First-principles data

Within PBEsol ΔSCF on r2SCAN+rVV10 geometries, a surface Co atom (bonded to 9 Co, and to F of the adsorbate; 0.1 Å above the adsorbate-free surface's top heavy atom; one of 4 alike) beside reacted XeF2 (split into Xe (with no bond to the surface) and 2 × F (on Co)) on adsorbate-free Co (0001) facet (coverage 1.19 per nm²) (remark: its lab check passed, but had no case like this; other products may be lower; about the mean of a spin-split line) is found to have a binding energy offset of the cobalt 2p3/2 photoemission peak from the substrate's own peak of -0.20 eV.